r2SCAN+rVV10 predicts that a surface Cu atom (bonded to 9 Cu, and to Zr of the adsorbate; 0.3 Å below the adsorbate-free surface's top heavy atom) beside intact adsorbed ZrCl4 on bare Cu(111) slab (coverage 1.14 per nm²) has a shortest Cu-Cu bond distance of 2.35 Å, a Cu-Cu bond length (max) of 2.55 Å and a copper–zirconium bond distance to the adsorbate of 2.43 Å.